DFT results

According to r²SCAN, MgS (magnesium monosulfide) (P42/mnm, tetragonal) has a valence-band separation E_v1 − E_v2 of 0.03 eV.
At the r²SCAN level, Ba5 F2 N4 Ti1 (Amm2, orthorhombic) shows a Pugh's ratio B/G of 3.05, a longitudinal wave velocity of 4.01 km/s, a transverse speed of sound of 1.92 km/s, an average speed of sound of 2.15 km/s, a T_D of 232 K and a κ_min of 0.57 W m⁻¹ K⁻¹.
According to r²SCAN, Hf5 Mn4 Zn1 (P4/mmm, tetragonal) has a N(E_F) including spin-orbit coupling of 0.81 per eV per atom and a cohesive energy with SOC of 4.52 eV atom⁻¹.
According to r²SCAN, Rh2 Ti1 V1 (Amm2, orthorhombic) has a principal EFG component V_zz at the Ti site of -0.56 ×10²¹ V/m², a Ti quadrupolar asymmetry parameter η_Q of 0.82, a magnitude of the Ti quadrupole coupling constant of 3.36 MHz, a maximum titanium nuclear quadrupole resonance (NQR) frequency of 0.668 MHz, a principal EFG component V_zz at the V site of 1.33 ×10²¹ V/m² and a V quadrupolar asymmetry parameter η_Q of 0.60.
At the r2SCAN+rVV10 level, Ba2LaTe3 (P-3m1) shows a DOS at the Fermi level of 0.35 per eV per atom.
According to r²SCAN, Au3 Bi1 Ca2 (Pmm2, orthorhombic) has an average Ca Bader charge of 1.45 e, an average Au Bader charge of -0.83 e and an average Bi Bader charge of -0.40 e.
According to r²SCAN, Cr (Pm-3n) has an unscreened free-electron (Drude) plasma energy of 3.82 eV, a lowest plasmon energy ħω_pl of 12.07 eV, a plasmonic FOM (−Re ε/Im ε) at 633 nm of 0.14, an α_s (opaque sample) of 31 %, a T_lum (film thickness 10 nm) of 11 % and a ⟨ε_2^inter⟩ (800–2500 nm) of 85.
According to r2SCAN+rVV10, Cs2 Hf1 Pu2 Se6 (C2/m, monoclinic) has a magnitude of the Hf quadrupole coupling constant of 138 MHz and a maximum hafnium nuclear quadrupole resonance (NQR) frequency of 29.3 MHz.